Computed values

- Sc2Hf5N8 (I4/mmm): DFT-r2SCAN net magnetization 0.00 Bohr magnetons per atom
- orthorhombic KVWO6 (Pnma, no. 62): at 0 K, the Pockels tensor maximum r_ij^S 0.00 pm/V, maximum ratio of clamped n³r to the dielectric constant in the field direction 0.00 pm/V, maximum clamped electro-optic figure of merit n³r 0.0 pm/V
- hexagonal YMg9 (P-6m2, no. 187): DFT-r2SCAN volume per atom 23.8 Å³ per atom
- monoclinic Y6N5 (C2/m, no. 12): DFT-r2SCAN D_calc 5.61 g/cm3, E_hull (compound itself excluded from the hull) 10 meV per atom, cohesion energy 6.20 eV per atom, Fermi-level density of states 0.19 per eV per atom
- tetragonal HgBe4Te5 (I-4m2, no. 119): DFT-r2SCAN net magnetization 0.00 Bohr magnetons per atom
- cubic TaW3 (Fm-3m, no. 225): DFT-r2SCAN volume per atom 16.3 Å³ per atom
- triclinic Sc7Sb9S24 (P1, no. 1), (100) face: DFT-r2SCAN (remark: may be polar) γ_surf 0.45 J/m²
- W4ReN3 (P3m1): DFT-r2SCAN volume per atom 11.5 Å³ per atom